crystal & space group & system & method & remark & result \\
\hline
tetragonal La₂AuGa₇ & P-4m2, No. 115 & neutral V_Ga center (site 1 of 5), 30-atom cell, chemical potentials of the pure elements & PET-OMat-S (machine-learned potential) & - & formation energy 0.66 eV \\
B2 CaPd & - & - & vdW-DF3-opt2 & - & mean density of states in a window of roughly ±0.4 eV centred on EF 0.371 states/eV per atom \\
tetragonal Pd₄Ni₅ & I4/mmm, No. 139 & (100) facet, film 7.8 angstroms in thickness & GGA-PBEsol & - & mean density of states in a window of roughly ±0.2 eV centred on EF 1.636 states/eV per atom; spin polarization P close to the Fermi level -73.46 %; largest on-site spin moment 0.884 Bohr magnetons \\
orthorhombic BaCa₂MgSe₄ & Cmcm, No. 63 & - & SevenNet-l3i5 (machine-learned potential) & - & ΔEf -1.79 eV atom⁻¹ \\
orthorhombic Ti₃TaGe₂Si₆ & C222, No. 21 & neutral Ta_Ti center (next to 4 Ge and 6 Si), 48 atoms/cell & GGA-PBEsol & - & mean density of states in a window of roughly ±0.4 eV centred on EF 0.279 states/eV per atom \\
tetragonal RhIn₂ & I4/mcm, No. 140 & neutral Bᵢ center, Rh-rich limit, 24-atom supercell & HSE06 hybrid DFT & doubtful: it includes the strain energy of another functional's geometry & formation energy 2.12 eV \\
Ag3CuI4 & I-42m & - & HSE06 hybrid DFT & - & theoretical largest gap near EF 2.400 eV; theoretical energy of the lowest unoccupied state relative to the highest occupied state 2.400 eV \\
tetragonal CaIr₂SiGe & P4/nmm, No. 129 & neutral V_Ca center, 30-atom cell, chemical potentials of the pure elements & PET-OMAD-S (machine-learned potential) & - & formation energy 3.50 eV \\
tetragonal Ti₄Ta₃VN₄ & I4mm, No. 107 & - & SevenNet-0 (machine-learned potential) & - & average volume per atom 12.8 Å3/atom \\
V8Ir & I4/mmm & (110) surface, 18.8 Å film & optPBE-vdW & doubtful: it includes the strain energy of another functional's geometry & surface energy σ 2.87 J/m2 \\
Pd2Ge3 & Pnma & (001) surface, 9.5 Å film & GGA-PBEsol & - & surface energy σ 1.25 J/m2 \\
monoclinic ZnSnPSb & Cc, No. 9 & - & r2SCAN+SOC & - & effective mass of electrons 0.05 m0 \\
trigonal Mo₇CrN₈ & P3m1, No. 156 & Bi_Mo center (site 3 of 3), site fraction 1/14 & TM & doubtful: it includes the strain energy of another functional's geometry & ΔE_sub 6.16 eV \\
monoclinic CoPTe & P2₁/c, No. 14 & - & r2SCAN+rVV10 & - & ΔEf -0.32 eV atom⁻¹ \\
tetragonal CaPt₂Ga₂ & I4/mmm, No. 139 & (100) facet, film 4.1 angstroms in thickness & PET-OMat-S (machine-learned potential) & - & surface energy σ 0.91 J/m2 \\
triclinic Mg₂Pt₃Pd₈ & P-1, No. 2 & neutral Pt_Pd center (next to 2 Mg, 8 Pd and 2 Pt), 26 atoms/cell & rev-vdW-DF2 & - & mean density of states in a window of roughly ±0.4 eV centred on EF 1.085 states/eV per atom \\